{"compound": "Y2HfTaZn12", "space_group": "P-6m2", "method": "OFR2", "remark": "doubtful: it includes the strain energy of another functional's geometry", "enthalpy of formation [eV/atom]": -0.19}
{"compound": "tetragonal hafnium digermanide (HfGe2)", "space_group": "I4/mmm", "method": "HSE06", "remark": "doubtful: it includes the strain energy of another functional's geometry", "enthalpy of formation [eV/atom]": -0.25}
{"compound": "YbPt2", "space_group": "Fd-3m", "method": "r2SCAN", "remark": "doubtful: two programs disagree under PBEsol", "enthalpy of formation [eV/atom]": -1.26}
{"compound": "cubic RhTeV", "space_group": "F-43m", "method": "SevenNet-l3i5 (machine-learned potential)", "enthalpy of formation [eV/atom]": -0.25}
{"compound": "trigonal ordered MgS0.5Se0.5", "space_group": "P3m1", "method": "LDA", "remark": "doubtful: it includes the strain energy of another functional's geometry", "enthalpy of formation [eV/atom]": -1.37}
{"compound": "PbCd2SnTe4", "space_group": "Pmmm", "method": "PBEsol", "enthalpy of formation [eV/atom]": -0.28}
{"compound": "Al4NP2Sb", "space_group": "P3m1", "method": "HSE06", "remark": "doubtful: it includes the strain energy of another functional's geometry", "enthalpy of formation [eV/atom]": -0.43}
{"compound": "monoclinic ordered MgTe0.375Se0.625", "space_group": "Cm", "method": "rVV10", "enthalpy of formation [eV/atom]": -1.01}
{"compound": "monoclinic Au2GaTe3", "space_group": "Cc", "method": "PBEsol+D3(BJ)", "remark": "doubtful: it includes the strain energy of another functional's geometry", "enthalpy of formation [eV/atom]": -0.04}
{"compound": "tetragonal Bi2Ca2CsRb", "space_group": "P4mm", "method": "PBEsol", "enthalpy of formation [eV/atom]": -0.74}
{"compound": "orthorhombic As2BIn3Sb2", "space_group": "Pmm2", "method": "HSE06", "remark": "doubtful: it includes the strain energy of another functional's geometry", "enthalpy of formation [eV/atom]": 0.06}
{"compound": "trigonal Hf3Pt2S7Se3", "space_group": "P3m1", "method": "rev-vdW-DF2", "enthalpy of formation [eV/atom]": -1.14}
{"compound": "monoclinic AlCuPt2", "space_group": "P2/m", "method": "OFR2", "enthalpy of formation [eV/atom]": -0.49}
{"compound": "tetragonal scandium niobate (ScNbO4)", "space_group": "P-4m2", "method": "r2SCAN", "enthalpy of formation [eV/atom]": -3.27}
{"compound": "rhombohedral HgIn4P4S", "space_group": "R3m", "method": "PET-OMat-S (machine-learned potential)", "enthalpy of formation [eV/atom]": -0.22}
{"compound": "tetragonal Ba2CoNPt", "space_group": "P4/mmm", "method": "WC", "remark": "not the ground state; doubtful: it includes the strain energy of another functional's geometry", "enthalpy of formation [eV/atom]": -0.48}
{"compound": "trigonal Al4As3Bi3In2", "space_group": "P3m1", "method": "vdW-DF2", "enthalpy of formation [eV/atom]": -0.21}
{"compound": "tetragonal GaPd6W", "space_group": "P4/mmm", "method": "TM", "remark": "doubtful: it includes the strain energy of another functional's geometry", "enthalpy of formation [eV/atom]": -0.26}
{"compound": "rhombohedral O6Pb2PtZn", "space_group": "R3", "system": "R3 ordered phase, 47% dissimilar pairs", "method": "MACE-MPA-0 (machine-learned potential)", "enthalpy of formation [eV/atom]": -1.05}
{"compound": "rhombohedral NiPdSiSr", "space_group": "R3m", "method": "RPA@r2SCAN", "enthalpy of formation [eV/atom]": -0.54}
{"compound": "tetragonal CrPd2Rh", "space_group": "P4/mmm", "method": "PET-OMat-S (machine-learned potential)", "enthalpy of formation [eV/atom]": -0.03}
{"compound": "tetragonal Mn2NZn2", "space_group": "P4/mmm", "method": "PBEsol", "enthalpy of formation [eV/atom]": 0.31}
{"compound": "Ru4Co2PtNi", "space_group": "Amm2", "method": "PBEsol", "enthalpy of formation [eV/atom]": 0.11}
{"compound": "tetragonal Au5Mg2P2", "space_group": "P4/mmm", "method": "r2SCAN", "enthalpy of formation [eV/atom]": -0.14}
{"compound": "trigonal Co2Cu", "space_group": "P-3m1", "method": "r2SCAN", "remark": "doubtful: it includes the strain energy of another functional's geometry", "enthalpy of formation [eV/atom]": 0.08}
{"compound": "monoclinic Bi2SSe2", "space_group": "C2/m", "method": "PBEsol", "enthalpy of formation [eV/atom]": -0.35}
{"compound": "tetragonal PbTe5Zn4", "space_group": "I-4m2", "method": "r2SCAN", "enthalpy of formation [eV/atom]": -0.47}
{"compound": "monoclinic ordered Ta0.5Nb0.5Ir5", "space_group": "C2/m", "method": "HSE06", "enthalpy of formation [eV/atom]": -0.51}
{"compound": "tetragonal Fe2MnNi5", "space_group": "I4/mmm", "method": "PET-OMat-S (machine-learned potential)", "enthalpy of formation [eV/atom]": -0.08}
{"compound": "CuZnGaSe3", "space_group": "Cm", "method": "PBEsol", "enthalpy of formation [eV/atom]": -0.49}
{"compound": "La2GaTe", "space_group": "R-3m", "method": "HSE06", "enthalpy of formation [eV/atom]": -1.19}
{"compound": "tetragonal Ge2Mg2O7Zn", "space_group": "P-421m", "method": "r2SCAN", "enthalpy of formation [eV/atom]": -2.02}